Computed values

Crystal, Symmetry, Method, Net magnetic moment [μB/atom], lab value
tetragonal Al₂SbO₆, #136, r2SCAN, 0.10, -
monoclinic potassium cadmium titanium chloride KCdTiCl₆, #15, r2SCAN+U+rVV10, 0.00, -
hexagonal intermetallic Eu₂Pt₇, #194, r2SCAN, 1.49, -
rhombohedral Th₂Fe₇, -, r2SCAN, 1.73, "Th2Fe7 (Ce2Ni7 type, P63/mmc): saturation moment per atom = 1.07 μB (0 K)"
CoPd5Te, P4/mmm, r2SCAN, 0.00, -
orthorhombic NTe₂O₇, #62, r2SCAN+rVV10, 0.10, -
rhombohedral potassium cerium manganese selenide K₄Ce₃MnSe₈, #166, r2SCAN+rVV10, 0.44, -
rhombohedral lutetium magnesium vanadium sulfide Lu₃Mg₂VS₈, #166, r2SCAN, 0.00, -
orthorhombic nickel oxide Ni₅O₈, #44, r2SCAN+U, 0.00, -
tetragonal yttrium cobalt copper carbide Y₂CoCuC, #123, r2SCAN, 0.00, -
monoclinic thallium vanadium fluoride TlVF₄, #11, r2SCAN+U, 0.00, -
monoclinic gallium rhodium oxide GaRhO₄, #14, r2SCAN, 0.00, -
orthorhombic intermetallic Ni₃Rh₂, #71, r2SCAN, 0.89, -
A15 Nb₃Ge, -, r2SCAN, 0.13, -
orthorhombic MnSeO₄, #31, r2SCAN+U, 0.00, -
CuAl2-type FeGe₂, -, r2SCAN, 0.00, -